DFT results

With PBEsol, we obtain for the SeTe₂Zn₃ (010) surface in Cc (d_slab = 12.6 Å) an electron affinity of 3.69 eV.
With HISS, we obtain for a (101̄0) thin film of BiNa₃Sb₂Sr₃ (roughly 14 angstroms thick, using the ordered phase's crystallographic axes) an electron affinity of 2.08 eV.
With HSE06, we obtain for the In₂N₃Sc (112̄0) surface in P3m1 (d_slab = 5.2 Å) an electron affinity of 3.49 eV.
With PBEsol, we obtain for the (10-10) surface of CsIBr2 in R-3m (11.1 Å film) an electron affinity of 3.99 eV.
Calculations on the (001) surface of SrH4N2 in I41/amd (13.6 Å film) with PBEsol+D3(BJ) yield an electron affinity of 1.94 eV.
Calculations on the BiF₅Sr (110) surface in C2/c (d_slab = 8.4 Å) with WC yield an electron affinity of 2.09 eV.
With PBEsol, we obtain for the AuInTe₂ (100) surface in P2₁ (d_slab = 20.5 Å) an electron affinity of 4.75 eV.
Calculations on a Pb substitutional on Sn (Pb_Sn) (next to 4 S and 2 Se) in a sheet of HfS₃Se₃Sn₂ (x_Pb = 16.7%) with r2SCAN yield an electron affinity of 5.88 eV.
Calculations on the Al₂O₇V₂ (001) surface in C2/c (d_slab = 4.8 Å) with PBEsol yield an electron affinity of 4.71 eV.
With HSE06, we obtain for the Cl₃IPdRb₂ (110) surface in Amm2 (d_slab = 4.1 Å) an electron affinity of 3.23 eV.
With HSE12, we obtain for the AgF (101̄0) surface in P6₃/mmc (d_slab = 10.6 Å) (remark: doubtful) an electron affinity of 4.81 eV.
With vdW-DF2, we obtain for an ultrathin sheet of CaI₆Sr₂ in C2/m (2L) an electron affinity of 2.82 eV.
With PBEsol, we obtain for the ordered CdS₀.₈Se₀.₂ (112̄0) surface in R3̄m (d_slab = 7.7 Å) an electron affinity of 4.94 eV.
Calculations on the (100) surface of Pb5SSe4 in I4/m (9.6 Å film) with N12 yield an electron affinity of 3.28 eV.
With vdW-DF3-opt1, we obtain for the AgBi₃Br₂O₄ (110) surface in Amm2 (d_slab = 7.8 Å) an electron affinity of 3.63 eV.
With r2SCAN, we obtain for the Cu₂SSe₃SiZn (010) surface in Cm (d_slab = 3.8 Å) an electron affinity of 3.55 eV.
With HSE06, we obtain for the IN₃Rb₂ (100) surface in P4/mbm (d_slab = 6.2 Å) an electron affinity of 1.24 eV.
Calculations on the AgAuH₆Rb₂ (100) surface in I4/mmm (d_slab = 8.7 Å) with r2SCAN yield an electron affinity of 2.06 eV.
With LDA, we obtain for an ultrathin sheet of ordered In₀.₈₇₅Ga₀.₁₂₅Se in Cm (2L) (remark: doubtful) an electron affinity of 4.76 eV.
With HSE06, we obtain for the InS₂Sc (112̄0) surface in P6₃/mmc (d_slab = 3.7 Å) an electron affinity of 2.99 eV.
Calculations on the (100) surface of AgZn2AlSe4 in I-42m (5.8 Å film) with vdW-DF-cx yield an electron affinity of 4.12 eV.
Calculations on the (001) face of lapieite (CuNiS₃Sb) (d_slab = 12.1 Å) with LDA yield an electron affinity of 4.64 eV.
With r2SCAN, we obtain for the orthorhombic inverse perovskite OSiSr₃ (100) surface (d_slab = 10.6 Å) an electron affinity of 1.61 eV.
Calculations on the (001) surface of VOF in P41212 (12.1 Å film) with r2SCAN+D3(BJ) yield an electron affinity of 3.65 eV.
With HSE12s, we obtain for Cd substituting for Zn in a sheet of SnZnSSe (1 in 9) (remark: doubtful) an electron affinity of 3.80 eV.
With MS0, we obtain for the AlAsGa₂Te₃ (010) surface in Cm (d_slab = 6.1 Å) an electron affinity of 4.54 eV.
With TASK, we obtain for the Fr₂S₂Te (110) surface in Cmc2₁ (d_slab = 6.4 Å) an electron affinity of 0.44 eV.
With PBEsol+SOC, we obtain for the AtTl (001) surface in Fm3̄m (d_slab = 7.0 Å) an electron affinity of 3.30 eV.
Calculations on the La₂O₆ScTi (010) surface in P2₁/c (d_slab = 11.3 Å) with WC yield an electron affinity of 2.45 eV.
Calculations on the chalcopyrite BCuSe₂ (110) surface (d_slab = 9.3 Å) with LDA yield an electron affinity of 4.15 eV.
Calculations on an ultrathin sheet of NpO₅Se with r2SCAN yield an electron affinity of 5.91 eV.
Calculations on the MoO₂Rb₂S₂ (001) surface in C2/c (d_slab = 8.4 Å) with optB88-vdW yield an electron affinity of 3.31 eV.